aqueous conversion of [ReO3(C2H4O2)(OH)] (distorted trigonal bipyramidal, singlet, ligand bound by 1 carboxyl O, protonated at carboxyl O) to [ReO3(C2H3O2)] (trigonal bipyramidal, singlet, ligand bound by 2 carboxyl O), balanced by liquid water; ligand, in any protonation state: acetate by r2SCAN-D4/SMD//B3LYP-D4 with no outer waters (remark: not checked against measurements) -> standard Gibbs energy change at 25 °C 11.3 kJ/mol
aqueous conversion of [Sc(C2H4NO2)(OH)(H2O)4]⁺ (pentagonal bipyramidal, singlet, ligand bound by 1 amine N and 1 carboxyl O) to [Sc(C2H4NO2)(OH)(H2O)5]⁺ (dodecahedral, singlet, ligand bound by 1 amine N and 1 carboxyl O), balanced by liquid water; ligand, in any protonation state: glycinate by ωB97M-V/SMD//B3LYP-D4 with 12 explicit outer waters and a learned potential's vibrations (remark: not checked against measurements; unsure by about 10 kJ/mol) -> standard Gibbs energy change at 25 °C 19.0 kJ/mol
aqueous conversion of [V(C2H4O2)(OH)(H2O)4]²⁺ (octahedral, triplet, ligand bound by 1 carboxyl O, protonated at carboxyl O) to [V(C2H3O2)(H2O)5]²⁺ (octahedral, triplet, ligand bound by 1 carboxyl O), balanced by liquid water; ligand, in any protonation state: acetate by PBE0-D3(BJ)/SMD//B3LYP-D4 with no outer waters (remark: not checked against measurements) -> standard Gibbs energy change at 25 °C 6.1 kJ/mol
aqueous conversion of [VO(C2O4)(H2O)3] (distorted octahedral, doublet, ligand bound by 2 carboxyl O) to [VO(C2O4)(H2O)2] (square pyramidal, doublet, ligand bound by 2 carboxyl O), balanced by liquid water; ligand, in any protonation state: oxalate by ωB97M-V/SMD//B3LYP-D4 with no outer waters (remark: not checked against measurements) -> standard Gibbs energy change at 25 °C 2.3 kJ/mol